crystal, symmetry, case, method, remark, isotropic hyperfine parameter a for ¹⁷O [MHz], "axial component of the ¹⁷O hyperfine tensor, (A∥ − A_iso)/2 [MHz]"
monoclinic hafnia, P2_1/c, "defect pair of a Ti substitutional on Hf and a C substitutional on O, charge -1, spin 1/2, on the O site with 4 Hf at a mean 2.20 Å, about C1 symmetry, nucleus: O with 1 Ti at 2.02 Å and 2 Hf at 2.04 to 2.10 Å, 2.73 Å from the atom with the most spin", r2SCAN on HSE06 geometries, this charge is never the stable one; in a test radical the isotropic part was over 25% off the all-electron value, -7.21, -2.57